First-principles data

p(2×2)-O/Ir(111) (0.25 ML, fcc hollow), Cl atom (bonded to Ir of the surface) of reacted NbCl5 (split into Cl4Nb (on Ir and O) and Cl (on Ir)), surface concentration Γ = 0.98 nm⁻²
functional: RPBE ΔSCF on r2SCAN+rVV10 geometries
remark: its lab check passed, but had no case like this; other products may be lower
core-level Cl 2p3/2 binding energy (from the Fermi level, calibrated to one measured line): 196.90 eV

OH-terminated α-cristobalite SiO2(101) with 4.9 single Si-OH groups per nm², band of the symmetric Mo-Cl stretch of Cl bonded to Mo (one mode per cell) at the reacting site after the step O-MoCl4* + N2H4 → O-MoCl3(NHNH2)* + HCl (earlier: MoCl5 binds at O-H and loses Cl as HCl), slab model with a cell area of 1.6 nm²
functional: r2SCAN+rVV10
remark: the product may have lower forms; less sure, as it couples to atoms that were held
share of the named motion in the band: 73 %

AlAs, aluminum-site vacancy, net spin moment: 1 μB for charge -2, 0 μB for charge -3
functional: HISS
mass-weighted displacement ΔQ between the charge states (-2/-3): 3.46 amu^½ Å
largest displacement of an atom between the charge states (-2/-3): 0.31 Å

wurtzite GaN (0001) slab model (space group P63mc, 10 cation layers, no substrate), (2×2) surface cell, OH⁻ on the positive face and H⁺ on the negative face, 3 of each added per 35 Å²
functional: r2SCAN+rVV10
remark: the same calculation in HSE06 missed its lab check; sensitive to the arrangement of H; the k-mesh can miss a band edge
ionisation energy (from the bulk band edge, polarization's positive face): 5.33 eV

amorphous InGaZnO4 cooled from the melt at 3 K/ps, Ga atom (bonded to 4 O; 3.28 Å from the defect) at an O vacancy holding one H (charge -1; as H on metal; the missing O was bonded to 1 In, 1 Ga and 1 Zn; nearest metals Zn at 1.7 Å, In at 2.0 Å, Ga at 2.6 Å, Ga at 3.4 Å and Ga at 3.6 Å)
functional: r2SCAN
remark: such values missed their lab check; a learned potential made the glass; metals trap two of the electrons, and in HSE06 such forms are almost never as stable as charge +1
quadrupole coupling C_Q of ⁷¹Ga: 12.8 MHz
field-gradient asymmetry η: 0.58

a-InGaZnO (In:Ga:Zn = 2:3:1), Ga atom (with a share of the trapped electrons; neighbours O at 1.87, 1.88 and 1.95 Å; nearest metal In at 2.68 Å; 1.64 Å from the defect) at an O vacancy (charge 0; the missing O was bonded to 1 In and 2 Ga; nearest metals Ga at 1.6 Å, In at 1.7 Å, Ga at 2.2 Å, Zn at 2.9 Å and In at 3.1 Å)
functional: r2SCAN
remark: not checked against measurements; a learned potential made the glass; with the core hole its sign may differ
initial-state Ga 1s binding-energy shift (relative to its element's mean in the defect-free film): 0.17 eV
initial-state Ga 1s binding-energy shift (relative to the same atom without the defect): 0.04 eV

AlN, hafnium substitutional on aluminum next to a titanium substitutional on aluminum, lowest formation energy configuration for each q
functional: HSE06
remark: the spin is unsure; not checked against measurements
relaxation volume (charge -1, Fermi level at the valence band top): 16.2 Å³
relaxation volume (charge -1, Fermi level at the conduction band bottom): 9.2 Å³
slope of the formation energy with tensile biaxial strain in the (001) plane (charge -1, Fermi level at the valence band top): -449 meV/%
slope of the formation energy with tensile strain under uniaxial stress along [100] (charge -1, Fermi level at the valence band top, minimum over orientations): -187 meV/%
slope of the formation energy with tensile strain under uniaxial stress along [100] (charge -1, Fermi level at the valence band top, maximum over orientations): -118 meV/%

adsorbate-free W(110), one impact of a neutral 50 eV Ar atom, perpendicular incidence, nominal impact point 0.1 Å from the midpoint of the top layer's widest interatomic gap, incidence axis 1.57 and 1.73 Å from W atoms in that layer, T_s = 0 K, depth zero at the host's topmost atom and increasing into the bulk
functional: r2SCAN molecular dynamics
remark: one trajectory, not a mean
kinetic energy of the slab (at 28.1 fs): 3.39 eV
kinetic energy of the slab (at 34.8 fs): 9.57 eV
kinetic energy of the slab (at 39.3 fs): 14.85 eV
kinetic energy of the slab (at 61 fs): 26.34 eV
kinetic energy of the slab (at 93 fs): 18.89 eV
kinetic energy of the slab (at 112.5 fs): 15.39 eV

zinc blende GaN with Be on 4.17% of the cation sites and Sn on 4.17% of the cation sites, stress-free, one quasi-random Ga44Be2Sn2N48 cell
functional: r2SCAN+rVV10
mean Bader charge of Ga: 1.65 e
mean Bader charge of Sn: 2.02 e
mean Bader charge of Be: 1.73 e
mean Bader charge of N: -1.67 e

anatase (TiO2), magnesium substitutional on titanium next to an yttrium substitutional on titanium, lowest formation energy configuration for each q
functional: DD-r2SCAN
remark: the pair may not be bound; not checked against measurements
lowest principal value of the elastic dipole (positive if it expands the crystal) (charge -3, Fermi level at the valence band top): 19.8 eV
middle principal value of the elastic dipole (positive if it expands the crystal) (charge -3, Fermi level at the valence band top): 32.6 eV
highest principal value of the elastic dipole (positive if it expands the crystal) (charge -3, Fermi level at the valence band top): 34.4 eV

surface reaction CH3CH(CH2)CH3_ads → CH3C(CH2)CH3_ads + H_ads on RuAl(110), Al/Ru termination
functional: optB88-vdW//rev-vdW-DF2
remark: the same calculation in rev-vdW-DF2 missed its lab check
activation barrier from the adsorbed reactant: 0.11 eV

Ti2AlC in #194, vacancy-assisted rhodium migration, occupying the Al lattice site, associated with a missing Al atom
functional: optB86b-vdW on r2SCAN geometries
remark: the same calculation in r2SCAN missed its lab check
activation energy of diffusion at a fixed vacancy concentration: 0.62 eV

GaAl7N8 in #8, silver at an interstitial site, ordered phase of the alloy
functional: G₀W₀@r2SCAN + r2SCAN relaxation energies
remark: a lower state may be missing; less sure for a partly filled d or f shell; an unsure finite-size correction; the host's gap may be too narrow; not converged with the cell's size; not checked against measurements
transition level above valence band (+2/+1): 0.53 eV

α-Al2O3 in #167, gallium substitutional on aluminum next to interstitial oxygen, charge -1, spin 1/2, about C1 symmetry, nucleus: O with 3 Al at 1.85 to 1.98 Å and 1 O at 1.86 Å, part of the defect and with the most spin
functional: HSE06
remark: this charge is never the stable one
principal ¹⁷O hyperfine value (smallest in size): 27.4 MHz
principal ¹⁷O hyperfine value (middle in size): 28.0 MHz
principal ¹⁷O hyperfine value (largest in size): -232 MHz
core-polarization part of the isotropic ¹⁷O hyperfine coupling: 73.6 MHz

one Cl atom on free-standing monolayer 1H-MoS2 with one S vacancy in the upper face, at the transition state for passing through
functional: rev-vdW-DF2 on r2SCAN+rVV10 geometries
remark: bonds of the sheet break open; new bonds form within the sheet; the guest pulls one of the sheet's atoms from its place
net spin moment: 1 μB

amorphous Ga-Zn oxide (Ga:Zn = 1:1), O atom (bonded to 2 Ga and 1 Zn at 1.84 to 1.97 Å) (the higher in coupling of 2 such), defect-free, quenched sample 3
functional: HSE06 on r2SCAN geometries
remark: such values missed their lab check; a learned potential made the glass
quadrupole coupling C_Q of ¹⁷O: 6.17 MHz